Calculated properties

With HSE06 hybrid DFT, we obtain for cubic LiNbCu4 (#216) a softest optical mode frequency at q = 0 (negative if unstable) of 73.84 1/cm. With r2SCAN+rVV10, we obtain for tetragonal Y2CuZnAs2O2 (#115) a density of states within about 0.2 eV of the Fermi energy of 0.183 states/eV per atom. With r2SCAN meta-GGA, we obtain for monoclinic Ag2ZnSiS4 (#7) a softest optical mode frequency at q = 0 (negative if unstable) of 34.10 1/cm, an average high-frequency dielectric constant of 5.806 and an orientationally averaged refractive index in the long-wavelength limit of 2.410. Calculations on KNa4I5 (R-3m) with PET-MAD-S 1.6 (machine-learned potential) yield a formation energy of -1.65 eV atom⁻¹. With r2SCAN meta-GGA, we obtain for ZrNbSn (I4/mmm) (+2% biaxial strain in the (110) plane) a cell volume per atom of 21.9 Å³ per atom. Calculations on hexagonal CaZnOTe (#186) with r2SCAN meta-GGA yield a cell volume per atom of 21.5 Å³ per atom. Calculations on monoclinic ZnInGaHfN4 (#6) with DFT (PBEsol) yield an electron effective mass of 0.16 m_e. Calculations on monoclinic MoNbW2C2 (#6) with r2SCAN meta-GGA yield a formation energy of -0.21 eV atom⁻¹. With RPA@r2SCAN, we obtain for B2 TiAl (Pm-3m) a total energy with respect to the P4/mmm structure of 152.0 meV atom⁻¹. Calculations on trigonal PtZrSe3Te (#156) with rev-vdW-DF2 yield a cell volume per atom of 24.7 Å³ per atom. With r2SCAN+D3(BJ), we obtain for monoclinic Y2GeCl2 (#12) a cell parameter a of 7.042 Å, a lattice constant b of 4.069 Å, a lattice parameter c of 9.150 Å, a crystallographic density Dx of 4.070 g/cm3, a mean nearest-neighbour distance of 2.819 Å and an average distance d_avg from Cl to the 3 nearest atoms of 2.813 Å. Calculations on monoclinic HfH2SeS (#12) with r2SCAN+D3(BJ)-ATM yield a formation energy of -1.01 eV atom⁻¹.